Simulation summary

ωB97M-V//ωB97X-D3(BJ) run on gaseous InMe2(AsH3), name: (arsine)dimethylindium finished: In(5p) character of the hole left by vertical ionisation = 42 %, In(5s) character of the hole left by vertical ionisation = 24 %, C(2p) character of the hole left by vertical ionisation = 15 %, H(1s) character of the hole left by vertical ionisation = 7 %, contribution from outside the free atoms' occupied shells to the orbital emptied by vertical ionisation = 8 %, root-mean-square radius of the orbital emptied on vertical ionisation = 2.1 Å
ωB97M-V//ωB97X-D3(BJ) run on gaseous In(iPr-fmd)2, name: bis(N,N'-diisopropylformamidinato)indium finished: In(5p) character of the hole left by vertical ionisation = 34 %, In(5s) character of the hole left by vertical ionisation = 34 %, N(2p) character of the hole left by vertical ionisation = 18 %, H(1s) character of the hole left by vertical ionisation = 4 %, root-mean-square radius of the orbital emptied on vertical ionisation = 2.1 Å
ωB97M-V//ωB97X-D3(BJ) run on gaseous InH(OEt), name: ethoxohydridoindium finished: In(5p) character of the hole left by vertical ionisation = 32 %, In(5s) character of the hole left by vertical ionisation = 30 %, H(1s) character of the hole left by vertical ionisation = 16 %, O(2p) character of the hole left by vertical ionisation = 14 %, contribution from outside the free atoms' occupied shells to the orbital emptied by vertical ionisation = 7 %, root-mean-square radius of the orbital emptied on vertical ionisation = 1.9 Å
ωB97M-V//ωB97X-D3(BJ) run on gaseous In(NH3), name: ammineindium finished: In(5p) character of the hole left by vertical ionisation = 94 %, contribution from outside the free atoms' occupied shells to the orbital emptied by vertical ionisation = 6 %, root-mean-square radius of the orbital emptied on vertical ionisation = 2.2 Å